Within harmonic transition-state theory on RPBE//rev-vdW-DF2, the surface reaction cyclo[C(CH₂CH₃)(O)CCCHCH](ads) → cyclo[C(CH₂CH₃)(O)CCCCH](ads) + H(ads) on Ru(10-15) is found to have a log10(kf/s⁻¹) at 200 °C of 6.1, a log10(kf/s⁻¹) at 300 °C of 7.3, a log10(kf/s⁻¹) at 400 °C of 8.2 and a log10(k_rev/s⁻¹) at 300 °C, per site at unit coverages of 6.7.
Within harmonic transition-state theory on rev-vdW-DF2, the reaction Mo((CH3)3CN)2(N(CH3)2)2* → Mo((CH3)3CN)(N(CH3)2)2* + (CH3)3CN* on Mo(110) precovered with 9.1 O per nm² (1.75 nm² cell) (remark: this method missed its lab check on clean surfaces' barriers; the layer rearranges into a higher form than its reference, and a lower one may exist) is found to have a log10(kf/s⁻¹) at 200 °C of 8.7, a log10(kf/s⁻¹) at 300 °C of 9.5 and a log10(kf/s⁻¹) at 400 °C of 10.1.